Task: estimate the DD-r2SCAN result for a substitutional yttrium impurity at the zirconium site (Y_Zr) in m-ZrO2 (net spin 2 μB at charge +1 and 1 μB at charge 0, in a metastable form at charge +1) (remark: the same atoms are lower as another defect; such values missed their lab check).
Answer: vertical luminescence energy for conduction-band electron capture, initial defect charge +1 4.05 eV

Task: estimate the HSE06 result for Li on Al's site next to S on N's site in wurtzite AlN (P63mc) (charge +1, spin 1, about Cs symmetry, nucleus: S with 3 Al at 2.22 to 2.25 Å and 1 Li at 2.27 Å, part of the defect, 3.03 Å from the atom with the most spin) (remark: the sign means little, as η is near 1).
Answer: ³³S NQCC -3.72 MHz and asymmetry parameter η 0.90

Q: What does PBE0-D3(BJ) on r2SCAN+rVV10 geometries give for the reaction Zr-O + NH3 → Zr-NH2 + H-O of one molecule with one Zr-O bond in Zr2Al2O7 glass (at one 2.17 Å bond picked as typical, with the attacked Zr bonded to 8 O, and the leaving O to 1 Al and 2 Zr at angles of 97° and 112° to the bond) (remark: a learned potential made the glass; the attacked bond doesn't fully break)?
A: The theoretical gamma-point energy gap of the simulation cell at the TS geometry is 5.60 eV and the theoretical Γ–Γ gap of the periodic cell in the product configuration is 6.01 eV.

Q: What does LAK on r2SCAN geometries give for an O atom (bonded to 3 In; 3.72 Å from the defect) at interstitial H (charge -1; as H on metal; nearest metals Zn at 1.6 Å, Zn at 2.4 Å, In at 2.7 Å, In at 3.3 Å and In at 3.4 Å) in non-crystalline In-Zn oxide of metal composition In:Zn = 2:1 (remark: such values missed their lab check; a learned potential made the glass; usually not the lowest form at this charge)?
A: The nuclear quadrupole coupling constant C_Q of ¹⁷O is 3.81 MHz.

Task: estimate the HSE06 result for a substitutional iridium impurity at the indium site (Ir_In) in ordered In0.25Al0.75P (P-43m) (an ordered alloy, with the pure elements as reservoirs) (remark: a hybrid suits this metal reservoir poorly; not checked against measurements).
Answer: defect formation energy of the -2 charge state for E_F at the valence band edge 5.67 eV

Q: What does TASK on r2SCAN geometries give for InAlP2 in the P-4m2 structure with 6.25% substitution of Al by Be (6.8×10²⁰ cm⁻³) (ordered alloy, periodic array of neutral dopants, at the undoped r2SCAN lattice, no spin-orbit coupling) (remark: not checked against measurements)?
A: The E_V − E_F is 0.216 eV and the E_C − E_F is 2.777 eV.

Q: What does r2SCAN ΔSCF give for an O atom (of a hydroxyl; neighbours Zn at 1.99 Å (which has 4 O), In at 2.35 Å (6 O), Zn at 2.42 Å (5 O); H at 0.968 Å; 0.97 Å from the defect) at interstitial H (charge -1; as a hydroxyl; nearest metals Zn at 2.4 Å, Zn at 2.7 Å, Zn at 2.7 Å, In at 2.8 Å and In at 2.9 Å) in non-crystalline In-Zn oxide of metal composition In:Zn = 1:3 (remark: a learned potential made the glass; it may ionize in a larger cell; metals trap two of the electrons, and in HSE06 such forms are almost never as stable as charge +1; includes a lasting rearrangement of the glass; without the cell's charged background, about 0.2 eV higher per unit of positive charge)?
A: The XPS chemical shift ΔE_b of the O 1s level relative to its mean in the defect-free film is 0.98 eV.

Task: estimate the r²SCAN result for wurtzite AlN with 16.7% Ca and 16.7% Si on the cation sublattice ((0001) film at +3% biaxial strain, one quasi-random Al32Ca8Si8N48 cell, lowest unconstrained path found for polarization reversal in 48 formula units) (remark: not checked against measurements).
Answer: activation barrier for ferroelectric switching 56.8 meV per formula unit

Task: estimate the LAK on r2SCAN geometries result for an O atom (bonded to 1 Ga and 3 Zn; 3.49 Å from the defect) at interstitial H (charge -1; as a hydroxyl; nearest metals Zn at 2.5 Å, Ga at 2.5 Å, Zn at 2.5 Å, Ga at 2.7 Å and Zn at 3.0 Å) in amorphous 1:3:6 indium-gallium-zinc oxide (remark: such values missed their lab check; a learned potential made the glass; metals trap two of the electrons, and in HSE06 such forms are almost never as stable as charge +1; includes a lasting rearrangement of the glass).
Answer: nuclear quadrupole coupling constant C_Q of ¹⁷O 3.31 MHz

Task: estimate the r2SCAN+rVV10 result for the band of the Si-H stretch of SiH bonded to two Ge and Si (one mode per cell) at the reacting site after the step BH3(g) → BH2* + H* (at the two atoms of one dimer (bare Si and bare Si)) on clean Si0.25Ge0.75(001)-2×1 slab (2.5 nm² cell) (remark: not checked against measurements; the product may have lower forms).
Answer: I_IR per cell (E ⊥ surface) 8.3 km/mol

Task: estimate the RPBE on rescaled rev-vdW-DF2 geometries result for migration of atomic carbon out toward the stepped (10-15) face of ruthenium (1.0 C atoms/nm², from its most stable site 2.15 to 4.3 Å deep to that up to 2.15 Å deep) (remark: the same calculation in rev-vdW-DF2 missed its lab check).
Answer: ZPE-uncorrected overall barrier 1.51 eV

Q: What does r2SCAN+rVV10 give for a loss peak (mostly the Si-H stretch of SiH bonded to Ge and two Si) in the infrared difference spectrum (after less before, reacting groups only, field normal to the surface, 20 cm-1 line width) of the step H* + H* → H2(g) (at two bonded surface atoms (Ge-H and Ge-H)) on H/Si(110) (1.3 nm² cell) (remark: not checked against measurements; the product may have lower forms)?
A: The loss of infrared intensity per cell, expressed as that of a single line of equal height is 11 km/mol.

Q: What does HSE06 give for Nb on Hf's site next to Si on Hf's site in monoclinic HfO2 (P21/c) (in its lowest form at each charge) (remark: the supercell may bias an open shell's anisotropy; not checked against measurements)?
A: The min eig(P_ij), elastic dipole tensor, q = -1, E_F − E_VBM = 0 (positive for expansion) is -20.2 eV, the intermediate principal value of the elastic dipole tensor (positive = expansive) for charge state -1, Fermi level at the VBM is -6.4 eV and the largest elastic dipole eigenvalue at charge -1, Fermi energy at the valence-band maximum (positive if the lattice expands) is 1.6 eV.

Q: What does LAK on r2SCAN geometries give for an O atom (bonded to 4 In at 2.13 to 2.23 Å) in non-crystalline In-Ga oxide of metal composition In:Ga = 2:1 (defect-free, quenched sample 7) (remark: such values missed their lab check; a learned potential made the glass)?
A: The nuclear quadrupole coupling constant C_Q of ¹⁷O is -2.37 MHz.

Q: What does PBEsol on r2SCAN geometries give for vacancy-assisted osmium migration in ScAl intermetallic (Pm-3m) (starting from Os on Sc's site and a vacancy of Sc, whose lowest pair has Os moved to Al's site) (remark: not checked against measurements; activation energies built on it missed their lab check)?
A: The E_m (3D) is 1.84 eV and the highest saddle-point energy for solute jumps, relative to the most stable solute–vacancy pair is 1.84 eV.

Q: What does rev-vdW-DF2 give for the reaction Zr(cyclo[CCHCHCHCH])CpCl2* → ZrCpCl2* + cyclo[CCHCHCHCH]* on Si-terminated ZrSi2(021) (axes c < a < b) (remark: this method puts whole depositions too far uphill)?
A: The energy of reaction with all species adsorbed separately is -0.56 eV.

Q: What does HISS + one-dimensional multiphonon theory with HSE06 coupling give for a substitutional chromium impurity at the titanium site (Cr_Ti) in tetragonal SrTiO3 (I4/mcm) (net spin 1 μB at charge +1 and 2 μB at charge 0) (remark: the carrier changes its orbital on the way; depends on the cell's size; may include a distortion of the host itself; other routes probably dominate; such values missed their lab check badly, and real capture can be far faster)?
A: The electron capture cross-section σ_n at 300 K via direct multiphonon emission, defect charge q = +1 before capture is 3e-22 cm².

Task: estimate the PBE0-D3(BJ) on r2SCAN+rVV10 geometries result for the reaction Nb-O + HF → Nb-F + H-O of one molecule with one Nb-O bond in amorphous Nb2O5 (at one 1.79 Å bond picked for a low transition state, with the attacked Nb bonded to 6 O, and the leaving O to 2 Nb at an angle of 144° to the bond) (remark: the same calculation in r2SCAN+rVV10 missed its lab check on reaction energies; a learned potential made the glass; other bonds change too; the search is unsure in glasses with a metal; the molecule falls apart with no barrier; the attacked bond doesn't fully break).
Answer: reaction energy ΔE referenced to the isolated molecule and the bare glass, negative if favorable -0.73 eV

Task: estimate the HSE06 result for a missing yttrium atom paired with a substitutional hafnium impurity at the yttrium site (v_Y–Hf_Y) in cubic Y2O3 (Ia-3) (charge -1, spin 1/2, on the Y site with 6 O at a mean 2.28 Å and the Y site with 6 O at a mean 2.28 Å, about C1 symmetry, nucleus: Y with 6 O at 2.21 to 2.37 Å, 2.28 Å from the atom with the most spin) (remark: this charge is never the stable one).
Answer: net spin within the atom's Voronoi cell -0.009 electrons, N_s↑ − N_s↓ in the atom's PAW sphere -0.002 electrons, spin-up minus spin-down p occupation in the atom's PAW sphere -0.005 electrons, d-projected spin magnetization within the atom's PAW sphere -0.011 electrons and f component of the site's PAW-sphere spin magnetisation 0.001 electrons

Task: estimate the r2SCAN ΔSCF on HSE06 geometries result for an Al atom (bonded to 4 N at 1.89 to 1.92 Å; 5.6 Å from the defect's centre; 3.9 Å into the Al0.25Ga0.75N from the interface at the N face (000-1) of Al0.25Ga0.75N) at interstitial H (charge +1; 5.1 Å into the Al0.25Ga0.75N from the interface at the N face (000-1) of Al0.25Ga0.75N) in a stack of SiO2 on the polar faces of Al0.25Ga0.75N (remark: atoms' shifts narrowly missed their lab check; one small model of the interface; the frozen core made Al's shifts 12% off in test molecules; not converged with the cell's size).
Answer: ΔE_B(Al 2p) with respect to the mean E_B inside the Al0.25Ga0.75N without the defect 0.15 eV

Task: estimate the HISS + transition-state theory with r2SCAN prefactors result for interstitial hydrogen in amorphous indium gallium oxide (In:Ga = 1:5) (mean over samples) (remark: a learned potential made the glass; the activation energy is too high, to judge by measurements).
Answer: log10 defect diffusivity (cm²/s), 100 °C, E_F at conduction band minimum, trapping at q = -1 -21.9

Task: estimate the r2SCAN-D4//ωB97X-D3(BJ) result for the protonolysis reaction WBr5(g) + N2H4(g) → W(NH2NH)Br4(g) + HBr(g) (remark: the same calculation in ωB97M-V missed its lab check on transition metals' reaction enthalpies; strong spin-orbit coupling is left out).
Answer: enthalpy change from reactants to products at 298 K -47.2 kJ mol⁻¹

Q: What does RPBE//rev-vdW-DF2 give for the reaction Ti(CH3)Cl3* → TiCl3* + CH3* on Si-terminated C54-TiSi2(111) precovered with 8.8 CH3 per nm² (1.36 nm² cell) (remark: the surface itself rearranges; an adsorbed state may be short-lived; it may split as it lands; the layer rearranges into a higher form than its reference, and a lower one may exist; may include a further rebuilding of the surface; only an estimate, as no saddle converged; the reactant is unbound in this method, so this means little)?
A: The activation barrier relative to the adsorbed reactant is 3.48 eV.

Task: estimate the r2SCAN on r2SCAN+rVV10 geometries result for the reaction B-O + HCl → B-Cl + H-O of one molecule with one B-O bond in BSG (Si30B8O72, B:Si = 4:15) (mean over 3 typical bonds) (remark: the same calculation in r2SCAN+rVV10 missed its lab check on reaction energies; the glass is a bond-switching model; at some sites the attacked bond doesn't fully break).
Answer: reaction energy ΔE referenced to the isolated molecule and the bare glass, negative if favorable 0.79 eV

Q: What does harmonic transition-state theory on optB88-vdW//rev-vdW-DF2 give for the reaction Al(N(CH3)2)(MeCp)* → Al(MeCp)* + N(CH3)2* on Al-terminated D023-ZrAl3(110) (remark: the same calculation in rev-vdW-DF2 missed its lab check on barriers)?
A: The log10 of the forward rate constant in s⁻¹ at 200 °C is 5.0, the log10 of the forward rate constant in s⁻¹ at 300 °C is 6.4, the log10 of the forward rate constant in s⁻¹ at 400 °C is 7.5 and the log10 of the reverse rate constant in s⁻¹ at 300 °C, per site at unit coverages is 5.6.

Q: What does r2SCAN-D4/SMD//B3LYP-D4 give for F⁻ attack on a Si(OH)2F-OSi(OH)3 cluster representing SiO2 with Si–O bond rupture in aqueous medium (2 further explicit waters, etchant at 1 mol/L, associative path) (remark: this method missed its lab check)?
A: The overall free-energy barrier ΔG‡ (25 °C, largest climb from the reactants or any earlier minimum) is 60.1 kJ mol⁻¹ and the log10(k_Eyring/s⁻¹) per bond at 25 °C with 1 mol/L etchant is 2.3.

Task: estimate the PBEsol result for a free-standing [111] nanowire (d = 0.83 nm) of Co (Fm-3m) (31 atoms per repeat).
Answer: N_broken/N_bulk for bonds no longer than 2.94 Å in the ideal cut 29 % and proportion of under-coordinated atoms in the unrelaxed, as-cut geometry 77 %

Task: estimate the HSE06 result for oxygen vacancy near the a-ZrO2/a-SiO2 interface (1.2 Å into the amorphous ZrO2 from interface 1) (remark: one site in one model; the glass itself may hold the carrier; the defect moves or rebonds away from this site; a lower structure may be missing; this method missed its lab check).
Answer: defect level (+2/0) above E_V of a-ZrO2 4.40 eV

Task: estimate the r2SCAN+rVV10 on rescaled rev-vdW-DF2 geometries result for migration of the P atom deeper into NbSi2 at its Si-terminated (10-12) surface (1.0 P atoms/nm², from its most stable site on the surface to that up to 2.15 Å deep) (remark: not checked against measurements; the saddle leads to a state with a displaced host atom).
Answer: ZPE-uncorrected overall barrier 3.81 eV

Q: What does ωB97X-D3(BJ) give for the gas-phase reaction Ru(C2H5)Cp(CO)2 + Si(NH2)4 → Ru(C2H5)(NH2)(CO)2 + Si(NH2)3(cyclo[CHCHCHCHCH]) (second reactant: a molecular model of an amino group; surface modeled: silicon nitride)?
A: The r(Ru–C) of the reacting bond in the first reactant is 2.25 Å, the Mayer bond order of the reacting Ru-C bond in the first reactant is 1.82, the q(Ru) (Hirshfeld, reactant 1) is 0.33 e, the bond distance d(Si–N) (reactant 2, reacting bond) is 1.72 Å, the second-reactant Mayer bond order for the Si–N bond that undergoes reaction is 1.18 and the silicon partial charge in reactant 2 (Hirshfeld scheme) is 0.46 e.

Task: estimate the r²SCAN result for an O atom (bonded to 3 Ga; 2.69 Å from the defect) at an O vacancy holding one H (charge +1; as H on metal; the missing O was bonded to 1 In, 2 Ga and 1 Zn; nearest metals Ga at 1.8 Å, Zn at 2.1 Å, Ga at 2.3 Å, In at 2.4 Å and Ga at 3.5 Å) in amorphous 1:4:1 indium-gallium-zinc oxide (remark: such values missed their lab check; a learned potential made the glass).
Answer: nuclear quadrupole coupling constant C_Q of ¹⁷O 4.89 MHz and electric field gradient asymmetry parameter 0.67

Q: What does HSE06 on r2SCAN geometries give for helium interstitial at the C-core Lomer edge dislocation in SiC (F-43m) (Burgers vector 1/2⟨110⟩, line along ⟨110⟩, glide plane (001), core structure: 5/7 ring, one defect per 12.3 Å of line) (remark: not checked against measurements; the crystal between the cell's cores is strongly sheared)?
A: The lowest-formation-energy charge state in the dislocation core, E_F at midgap is 0.00 e and the most stable charge state in the bulk with the Fermi level at mid-gap is 0.00 e.